Calculated properties

monoclinic tungsten trioxide [P21/c, No. 14], Ir substitutional on W
functional: HSE06
remark: a charge may not be stable; a further charge may be stable
highest stable charge q: 3 e

orthorhombic Al6Re [Cmcm, No. 63], rearranged defect that replaces one Al with Cl
functional: PBEsol
remark: not checked against measurements
formation energy relative to that of off-center Cl on Al's site, at the 8f Al site: -0.30 eV

amorphous In-Ga-Zn oxide (In:Ga:Zn = 1:2:1), O atom (bonded to 3 Ga; 3.09 Å from the defect) at interstitial H (charge +1; as a hydroxyl; nearest metals Ga at 2.5 Å, Ga at 2.5 Å, Zn at 2.9 Å, In at 3.0 Å and In at 3.9 Å)
functional: LAK on r2SCAN geometries
remark: such values missed their lab check; a learned potential made the glass
C_Q (e²qQ/h) of ¹⁷O: 3.79 MHz

tetragonal BaTiO3 [P4mm], Na on Ti's site
functional: DD-RSH-CAM
remark: the perfect host is probably unstable at 0 K
Na–O nearest-neighbour bond length for charge +1: 2.21 Å
magnitude of the Na displacement from its lattice site for defect charge +1: 0.13 Å

additional Ar atom in a-Ti35Si22N43, in one cell, at the highest saddle of the easiest endless path, with nearby atoms Ti 2.49, N 2.51, Ti 2.52, N 2.56, Si 2.56, Si 2.63, N 2.68, N 2.68, N 2.78, Ti 3.00 Å away, without zero-point energy
functional: RPBE on rescaled r2SCAN geometries
remark: not checked against measurements; a most stable site has a host atom moved to another place, and a lower one may have been missed; for H in metallic glasses such barriers are mostly above the measured ones; a learned potential made the glass
activation energy for diffusion: 4.16 eV

gallium phosphide, vacancy–O defect pair (V_Ga–O_P), charge 0, spin 1, about C3v symmetry, nucleus: Ga with 4 P at 2.36 to 2.37 Å, 4.65 Å from the atom with the most spin, mean of 3 alike
functional: PBEsol on HSE06 geometries
atomic spin population (Voronoi partitioning): 0.000 electrons

acidic Si–O hydrolysis (cluster: Si(OSiH3)(CH3)2-OSiH3, model for: low-k SiCOH, etchant: aq. H3O⁺), 3 further explicit waters, etchant at 1 mol/L, an alternative to the lowest path found, associative path
functional: LC-ωPBE-D3(BJ)/SMD//B3LYP-D4
remark: this method missed its lab check; probably too high, as the hydronium must stay beside the bond
Gibbs energy of activation at 25 °C taken as the largest increase from the reactants or any preceding minimum: 91.9 kJ mol⁻¹

reactant complex of the gas-phase protolysis Nb((CH3)3CN)(N(CH3)2)3 + H2O2 → Nb((CH3)3CN)(N(CH3)2)2(OOH) + HN(CH3)2, singlet
functional: ωB97M-V//ωB97X-D3(BJ)
remark: not checked against measurements
enthalpy relative to the separated reactants at 298 K: -35.7 kJ mol⁻¹

cubic indium oxide, vacancy–W defect pair (V_In–W_In), charge +1, spin 1/2, on the In site with 6 O at a mean 2.18 Å and the In site with 6 O at a mean 2.19 Å, about C1 symmetry, nucleus: In with 6 O at 2.10 to 2.27 Å, 2.22 Å from the atom with the most spin
functional: HSE06
remark: this charge is never the stable one
atomic spin population (Voronoi partitioning): -0.006 electrons
PAW-sphere s spin population of the atom: -0.003 electrons
site-projected net spin of p character (PAW sphere): -0.006 electrons
atomic d spin population ρd (PAW sphere): -0.001 electrons

reaction MoCp2Cl2* → Mo(cyclo[CCHCHCHCH])CpCl2* + H* on Mo(110) precovered with 3.4 C2H5 per nm², 1.75 nm² cell
functional: harmonic transition-state theory on optB88-vdW//rev-vdW-DF2
remark: the same calculation in rev-vdW-DF2 missed its lab check on clean surfaces' barriers; an adsorbed state may be short-lived; it may split as it lands; may be too fast, as any rise to the separated fragments isn't counted; further bonds break past the saddle
200 °C forward rate constant, log10(k/s⁻¹): 13.0
300 °C forward rate constant, log10(k/s⁻¹): 13.1
400 °C forward rate constant, log10(k/s⁻¹): 13.1

Al(N(CH3)2)(EtCp) adsorbed on Al-terminated NiAl(100)
functional: rev-vdW-DF2
remark: an adsorbate's ring lies on the surface, and has nearly left its metal
C–N bond length in the adsorbate: 1.48 Å

4H-SiC [P63mc], Ga on Si's site next to vanadium (V, which isn't a vacancy) on Si's site, on the hexagonal site of Si and the quasi-cubic site of Si, net spin 1 μB at charge -1 and 2 μB at charge -2
functional: r²SCAN
remark: the pair isn't bound at some charges; such barriers missed their lab check, and real ones can be far lower
classical electron capture barrier at charge -1 from the configuration coordinate diagram: 0.01 eV
non-radiative electron-capture barrier by Marcus theory, starting from charge state -1: 0.01 eV

decomposition of SiCl3CH2CHCH2* into SiCl2CH2CHCH2* and Cl* over Ni/Si-terminated NiSi(010) (lattice constants ordered b < a < c)
functional: r2SCAN+rVV10//rev-vdW-DF2
remark: the same calculation in rev-vdW-DF2 missed its lab check; the saddle is mainly another motion than the bond's breaking
reaction barrier measured from the adsorbed reactant: 0.52 eV
transition-state energy relative to the gas-phase reactant: -1.98 eV

clean InN(0001)-(2×2) with In adatoms, reaction C3H8(g) → CH(CH3)2* + H* (dissociative adsorption; CH(CH3)2 goes to the In adatom and H to the In rest atom) at an adatom and the nearest rest atom (bare In and bare In), 1.30 nm² cell
functional: rev-vdW-DF2//r2SCAN+rVV10
remark: r2SCAN+rVV10 missed its lab check on barriers; its electronic state is in doubt; the path was followed in a higher electronic state; the surface has already gained unpaired spins
forward reaction barrier from the adsorbed state: 1.71 eV
energetic span δE, max(Ej − Ei) with state j after state i: 1.71 eV

magnesium oxide, Cd substitutional on Mg, net spin 1 μB at charge +1 and 0 μB at charge 0
functional: r²SCAN
remark: one charge would lose its carrier to a band
ΔQ (+1/0): 0.70 amu^½ Å
maximum displacement of any atom between the q = +1 and q = 0 geometries: 0.07 Å

the reaction Si2H6* → SiH3SiH2* + H* on Si-terminated IrSi(011) (axes b < a < c) precovered with 5.1 F per nm², 1.57 nm² cell
functional: rev-vdW-DF2
remark: this method missed its lab check on clean surfaces' barriers; the clean surface's value is doubtful
ΔETS relative to the clean surface (gas-phase reference for both): -0.50 eV

reaction Al(C2H5)Cl* → AlCl* + C2H5* on Al/Cu-terminated η2-CuAl(001) (axes b < c < a)
functional: harmonic transition-state theory on r2SCAN+rVV10//rev-vdW-DF2
remark: the same calculation in rev-vdW-DF2 missed its lab check on barriers
200 °C forward rate constant, log10(k/s⁻¹): 4.5
300 °C forward rate constant, log10(k/s⁻¹): 5.9
400 °C forward rate constant, log10(k/s⁻¹): 6.8
log10 of the reverse rate constant in s⁻¹ at 300 °C, per site at unit coverages: 7.1

slab model of the orthorhombic Pca21 ZrO2 (111) surface (free-standing, 6 cation layers), polar axis c, with 1 × (OH⁻ added on the positive face and H⁺ added on the negative face), doped with 1 Sr for Zr and 1 O vacancy per 46 Å² cell, dopants in the outermost cation layer at the polarization's positive face
functional: r2SCAN+rVV10
remark: not checked against measurements; includes a lasting rearrangement of the host; sensitive to the arrangement of H
vacuum-level offset of the doped film minus that of the undoped film (positively polarized surface relative to negatively polarized surface): -0.83 eV

elementary step Al(CH3)3F* → Al(CH3)2F* + CH3* on the Al-terminated D0₂₃-ZrAl3(110) slab
functional: optB88-vdW//rev-vdW-DF2
remark: the same calculation in rev-vdW-DF2 missed its lab check; no saddle was found on the path
forward barrier on the proposed reaction coordinate, measured from the adsorbed reactant: 0.24 eV

β-Si3N4(10-10) with 4.5 NH2 and 4.5 NH per nm², etch step (*N)3SiF + HF(g) → (*N)2SiF2 + *NH (HF breaking the Si-N back bond), 1.32 nm² cell
functional: HSE06-D3(BJ)//r2SCAN+rVV10 with a CCSD(T) cluster correction
remark: r2SCAN+rVV10 missed its lab check on barriers; a higher saddle may lie on the way
ΔE‡ relative to the adsorbed reactants: 2.13 eV
ΔETS vs. isolated reactants: 1.25 eV
reverse activation energy: 1.56 eV

TaN [P-62m], Mo migration by the vacancy mechanism, on Ta's site, paired with a vacancy of Ta
functional: RPBE on r2SCAN geometries
remark: the same calculation in r2SCAN missed its lab check; may not be converged with the cell's size
Q at fixed vacancy concentration: 3.82 eV

Nb(N(CH3)2)5(g) + HCl(g) → Nb(N(CH3)2)4Cl(g) + HN(CH3)2(g)
functional: r2SCAN-D4//ωB97X-D3(BJ)
remark: the same calculation in ωB97M-V missed its lab check on transition metals' reaction enthalpies
ΔH of reaction at 298 K: -100.9 kJ mol⁻¹

orthorhombic titanium disilicide [Fddd, No. 70], one excess Cl atom, having taken the site of one Si, which it pushed off, with a the shortest axis and c the longest
functional: PBEsol + defect scattering theory
remark: not checked against measurements; less reliable, as a host atom has left its site
orientationally averaged specific residual resistivity (dilute limit): 19.7 μΩ cm per at.%

cubic yttrium oxide [Ia-3, No. 206], O self-interstitial, net spin 1 μB at charge -1 and 0 μB at charge -2
functional: r2SCAN + one-dimensional multiphonon theory with HSE06 coupling
remark: one charge is never the lowest (negative U); the host also self-traps holes; from an extrapolated curve; near or past the s-wave limit, so it only shows fast capture; depends on where the coupling is taken; such values missed their lab check badly, and real capture can be far faster
direct MPE hole capture cross section at 300 K (initial charge -2): 6.7e-13 cm²